First-principles data

When a (110) surface slab of Al2InNi3 (about 8 Å thick, orientation given in the ordered crystal's axes, with silicon in place of the outermost aluminum) is calculated with r2SCAN, the near-Fermi-level density of states (DOS, window half-width ≈ 0.2 eV) is 0.489 states/eV per atom.